First-principles data

Ge1 Ti2 Zn1 in I4/mmm by rev-vdW-DF2 => formation energy from the elements -0.4 eV per atom